Simulation summary

Compound, Symmetry, System, Functional, Result
HRhTe2, Pmn21, -, rVV10, lowest zone-center optical phonon frequency (negative if imaginary) 28.64 cm⁻¹
Mg2CdSe2Te, Cmc21, -1% uniaxial strain along [100], DFT-PBEsol, volume 28.7 Å^3/atom
HfNZr, "Cmmm, #65", -, HISS, density of states N(E) averaged over approximately EF ± 0.2 eV 0.331 states/eV per atom
BaGeZn, "P63/mmc, #194", +2.4% biaxial strain in the (0001) plane, hybrid DFT (HSE06), calculated band-gap energy 0.00 eV